GaAlNP in Pmc21, (110) surface, 6.1 Å film by HISS -> electron affinity (EA) 2.81 eV
ordered Ga0.6Al0.4Sb in C2, (100)-oriented surface, 4.8 Å thick by HISS -> electron affinity (EA) 4.53 eV
CsO in Cmce, (110) surface, 13.3 Å film by r2SCAN+D4 -> electron affinity (EA) 0.45 eV
InGaSSe in Pmn2_1, (100)-oriented surface, 7.8 Å thick by LDA -> electron affinity (EA) 4.92 eV
AlSiO3 in P-31m, (10-10)-oriented surface, 12.3 Å thick by vdW-DF3-opt2 -> electron affinity (EA) 2.51 eV
Ga2Al2AsSb3 in Cm, (010)-oriented surface, 10.7 Å thick by HSE06 -> electron affinity (EA) 4.05 eV
CeSn in P6_3/mmc, (10-10)-oriented surface, 7.5 Å thick by HSE06 -> electron affinity (EA) 4.04 eV
ordered AgCl0.5Br0.5 in Fmm2, (010)-oriented surface, 5.9 Å thick by HSE06 -> electron affinity (EA) 3.52 eV
SrLa2S2F4 in I4/mmm, (100) surface, 4.0 Å film by r2SCAN -> electron affinity (EA) 1.97 eV
Hf3TiS5Se3 in Cm, sheet, 2 layers by HSEsol (remark: doubtful) -> electron affinity (EA) 5.35 eV
SbSeCl, iodine substitutional on chlorine in a sheet, 1 of 12 replaced by PBEsol (remark: doubtful) -> electron affinity (EA) 4.52 eV
LiBaGaP2 in C2/m, (110)-oriented surface, 7.6 Å thick by vdW-DF-C09 -> electron affinity (EA) 2.81 eV
Mg2Cd3SSe4 in R3m, (11-20)-oriented surface, 4.2 Å thick by HISS -> electron affinity (EA) 3.29 eV
CsAuTe, (001)-cut slab, ~14 Å thick, outermost Cs replaced by Rb by PBEsol -> electron affinity (EA) 2.68 eV
BaAgBi in P4/nmm, (100)-oriented surface, 7.5 Å thick by HISS+SOC -> electron affinity (EA) 2.98 eV
CaZn2P2 in P-3m1, (10-11)-oriented surface, 12.3 Å thick by PBEsol -> electron affinity (EA) 3.93 eV
Ca2FeReO6 in P2_1/c, (010)-oriented surface, 8.3 Å thick by r2SCAN (remark: doubtful) -> electron affinity (EA) 4.15 eV
scheelite-type lutetium vanadate in I4_1/a, (101)-oriented surface, 13.5 Å thick by HSE12s -> electron affinity (EA) 2.54 eV
ordered Cd0.5Zn0.5S in Pna2_1, (110)-oriented surface, 10.3 Å thick by HISS -> electron affinity (EA) 3.74 eV
CsMgI3 in P63/mmc, (10-10) surface, 7.0 Å film by LDA -> electron affinity (EA) 2.07 eV
Cs2KI3, (11-20) film, about 10 Å thick ({110} on the underlying cubic axes), with Na for the outermost Cs by SG4 -> electron affinity (EA) 2.20 eV
Cd3S2Se in P6_3mc, (10-10)-oriented surface, 10.9 Å thick by PBEsol -> electron affinity (EA) 4.51 eV
SnSi8C in Cm, (010)-oriented surface, 7.4 Å thick by HISS -> electron affinity (EA) 4.97 eV
Cs2SrZn2Se4 in C2/m, (010)-oriented surface, 8.4 Å thick by MS0 -> electron affinity (EA) 2.30 eV